{"compound": "InSiTe3", "space_group": "P-31m", "method": "r²SCAN+rVV10", "formation energy per atom [eV per atom]": -0.30}
{"compound": "AlHf4N3", "space_group": "P63/mmc", "method": "r2SCAN meta-GGA", "atomic volume [Å^3/atom]": 13.6}